Computed values

Q: What does DFT-r2SCAN give for La2CoC4 [Ibam]?
A: The enthalpy of formation is -0.24 eV per atom.

Task: estimate the DFT-HSE06 result for Ag2SiS3 [C2/c].
Answer: computed smallest valence-to-conduction band separation at the same k-point 2.08 eV and computed E$_g$^SOC 2.05 eV